- non-crystalline In–Ga–Zn oxide with [In]:[Ga]:[Zn] = 3:1:2, O atom (bonded to 3 In and 1 Zn; 3.72 Å from the defect) at interstitial H (charge +1; as a hydroxyl; nearest metals Zn at 2.4 Å, In at 2.5 Å, In at 2.7 Å, Ga at 3.0 Å and In at 3.0 Å): r2SCAN meta-GGA (remark: such values missed their lab check; a learned potential made the glass; the sign means little, as η is near 1) quadrupole coupling C_Q of ¹⁷O -2.63 MHz, field-gradient asymmetry η 0.96
- HfO2 with the monoclinic P21/c structure, Sc acceptors on 6.25% of the cation sublattice, O-site vacancies (1.56%) providing charge compensation, lattice-matched to the polar phase's (111) plane under -3% biaxial strain, own minimum-energy orientation, cation disorder from a single Hf30Sc2O63 SQS: r²SCAN+rVV10 (remark: the monoclinic phase is strongly distorted) effective coordination number of Sc 5.7, mean bond length of Sc 2.094 Å, effective coordination number of Hf 6.4, mean bond length of Hf 2.106 Å, effective coordination number of O 3.3, mean bond length of O 2.109 Å
- SiMe3(NHSiMe3) adsorbed on bare Si(100), with buckled dimers (p(2×2)), coverage 0.85 per nm², reacted: split into SiC3H9 (on Si) and SiC3H10N (on Si), 1 Si-N bond opened: rev-vdW-DF2//r²SCAN+rVV10 (remark: the same calculation in r2SCAN+rVV10 missed its lab check; other products may be lower) reactive adsorption energy from the gas (negative if exothermic) -2.40 eV
- aqueous conversion of [Zn(C2H6O2)(H2O)4]²⁺ (octahedral, singlet, ligand bound by 2 alcohol OH, protonated at coordinated alcohol O ×2) to [Zn(C2H6O2)(H2O)5]²⁺ (octahedral, singlet, ligand bound by 1 alcohol OH, protonated at alcohol O and coordinated alcohol O), balanced by liquid water; ligand, in any protonation state: ethylene glycol: r²SCAN-D4/SMD//B3LYP-D4 with no outer waters (remark: not checked against measurements) standard Gibbs energy change at 25 °C 10.5 kJ/mol